Calculated properties

α-Al2O3 [R-3c], In on Al's site, charge -1, spin 1/2, about C3 symmetry, nucleus: Al with 6 O at 1.85 to 1.99 Å, 4.84 Å from the atom with the most spin, mean of 3 alike; PBEsol on HSE06 geometries (remark: this charge is never the stable one); e²qQ/h of ²⁷Al 2.30 MHz; Voronoi spin population of the atom 0.003 electrons
wurtzite AlN [P63mc], C on N's site, charge 0, spin 1/2, about Cs symmetry, nucleus: Al with 4 N at 1.89 to 1.92 Å, 4.79 Å from the atom with the most spin; PBEsol on HSE06 geometries; e²qQ/h of ²⁷Al 2.97 MHz; Voronoi spin population of the atom 0.006 electrons